Simulation summary

ωB97M-V//ωB97X-D3(BJ) predicts that the exchange reaction GaH(CH3)2(g) + AlH3(g) → GaH2(CH3)(g) + AlH2(CH3)(g) has an Eckart κ(T) for the highest transition state at T = 100 °C of 1, an Eckart κ(T) for the highest transition state at T = 200 °C of 1, an Eckart κ(T) for the highest transition state at T = 300 °C of 1 and an Eckart κ(T) for the highest transition state at T = 400 °C of 1.
binary-encounter-Bethe (BEB) theory on Hartree-Fock orbitals with an ωB97M-V threshold gives gaseous GeH2(thf) (name: dihydrido(tetrahydrofuran)germanium) (remark: this method missed its lab check) a peak electron-impact TICS of 15.7 Å².
PBEsol on rescaled r2SCAN geometries gives the H-P pair (interstitial H and P on Mo's site) in Mo (Im-3m) (108-site supercell, 2.08 Å apart, sharing no host neighbours, H beside 3 Mo) (remark: not checked against measurements) a binding energy (positive for attraction) of -0.086 eV.
rev-vdW-DF2 predicts that the reaction Zn(C2H5)Cl* → ZnCl* + C2H5* on Ir(111) (remark: this method missed its lab check; a bond is so stretched that an adsorbate may be little more than its pieces) has an E_TS − E_IS, with the adsorbed reactant as initial state of 0.33 eV.
DFT-HSE06 gives interstitial O near the interface of amorphous HfO2 on amorphous In3GaZn2O8 (1.4 Å into the amorphous HfO2 from interface 2, bonded to 2 Hf + 1 O at charge 0, bonded to 2 Hf + 1 Zn at charge -2) (remark: one site in one model; the defect moves or rebonds away from this site) a net spin moment of the cell at charge -2 of 0.00 μ_B, an O–Zn bond length, the shortest bond of the O atom, in charge state -2 of 2.043 Å and a net atomic charge on the O atom from IAO population analysis, charge state -2 of -0.90 e.
DFT-HSE06 gives the point defect Ag_Ga in monoclinic gallium oxide (charge -1, spin 1/2, on the Ga site with 6 O at a mean 2.00 Å, about C1 symmetry, nucleus: O with 3 Ga at 1.85 to 2.04 Å and 1 Ag at 2.25 Å, 2.25 Å from the atom with the most spin) a net p-electron spin within the atom's projector augmented-wave sphere of 0.067 electrons.
r2SCAN ΔSCF on r2SCAN+rVV10 geometries gives a Zr atom (in C6H16N2Zr; bonded to 2 N, and to 2 O of the surface) of the adsorbed product of the step O-H* + O-Zr(NEtMe)3* → (O)2Zr(NEtMe)2* + HNEtMe (earlier: Zr(NEtMe)4 binds at O-H and loses NEtMe as HNEtMe) on amorphous SiO2 with 4.1 OH per nm² (coverage 0.69 per nm²) (remark: its lab check passed, but had no case like this; one small patch, and a learned potential made the glass; the surface is metastable, as it has a lower form; its calibration, in a metal, may not carry over; the product may have lower forms; less sure for a transition metal in a compound) a Zr 3d5/2 binding energy (referenced to the vacuum level of the adsorbate-free surface, calibrated to one measured line) of 186.67 eV.
optB88-vdW//rev-vdW-DF2 gives the reaction Ni(tmeda)(CH3)Cl* → Ni(tmeda)Cl* + CH3* on Al-terminated NiAl(100) (tmeda: tetramethylethylenediamine) (remark: the same calculation in rev-vdW-DF2 missed its lab check; a bond is so stretched that an adsorbate may be little more than its pieces; the saddle has no imaginary mode on a rigid slab) an E_TS − E_IS, with the adsorbed reactant as initial state of 0.32 eV.